Computed values

orthorhombic TiNiGe (No. 62) (+2% [010] uniaxial strain) was studied in PBEsol, where its energy relative to the unstrained cell equals 3.070 meV/atom and its uniaxial stress, positive in tension equals 3.660 GPa. Within PBEsol, rhombohedral InAlO₃ (No. 160) (+1% [112̄0] uniaxial strain) is found to have an energy relative to the unstrained cell of 0.637 meV/atom and a uniaxial stress, positive in tension of 1.988 GPa. tetragonal LiLa₂AuO₂Te₂ (No. 115) (+1.5% (001) biaxial strain, out-of-plane dimension fixed) was studied in MACE-MPA-0 (machine-learned potential), where its energy relative to the unstrained cell equals 4.517 meV/atom and its mean in-plane stress, positive in tension equals 2.125 GPa. tetragonal Cs₂SeI₄ (No. 139) (-1.5% biaxial strain parallel to (001)) was studied in r2SCAN+D4, where its energy relative to the unstrained cell equals 1.087 meV/atom and its mean in-plane stress, positive in tension equals -0.234 GPa. Within MACE-MPA-0 (machine-learned potential), rhombohedral Ga₃AlN₃P (No. 160) (+2% biaxial strain parallel to (0001)) is found to have an energy relative to the unstrained cell of 7.774 meV/atom and a mean in-plane stress, positive in tension of 4.492 GPa. Within r²SCAN, InP (-2.25% biaxial strain parallel to (110)) is found to have an energy relative to the unstrained cell of 11.26 meV/atom and a mean in-plane stress, positive in tension of -3.124 GPa. hexagonal Cu₃Sn (No. 194) (+2% (0001) biaxial strain, out-of-plane dimension fixed) was studied in PET-OMAD-S (machine-learned potential), where its energy relative to the unstrained cell equals 7.571 meV/atom and its mean in-plane stress, positive in tension equals 4.148 GPa. Within PBEsol, cubic YAlF₆ (No. 225) (+1.5% biaxial strain parallel to (001)) is found to have an energy relative to the unstrained cell of 5.553 meV/atom and a mean in-plane stress, positive in tension of 3.669 GPa. tetragonal HfZr₂TiO₈ (No. 111) (+1% biaxial strain parallel to (100)) was studied in r²SCAN, where its energy relative to the unstrained cell equals 2.914 meV/atom and its mean in-plane stress, positive in tension equals 4.243 GPa. hexagonal LaFBr₂ (No. 194) (ε = +1.5% along [112̄0], all other strain components zero) was studied in rVV10, where its energy relative to the unstrained cell equals 1.663 meV/atom and its uniaxial stress, positive in tension equals 1.292 GPa. rhombohedral ordered Hg₀.₂Zn₀.₈Te (No. 160) (+1.5% [11̄00] uniaxial strain) was studied in r2SCAN+D4, where its energy relative to the unstrained cell equals 1.219 meV/atom and its uniaxial stress, positive in tension equals 0.889 GPa. Within PBEsol, rhombohedral YSc₅AlN₇ (No. 160) (ε = -3% along [11̄00], all other strain components zero) is found to have an energy relative to the unstrained cell of 13.42 meV/atom and a uniaxial stress, positive in tension of -13.15 GPa.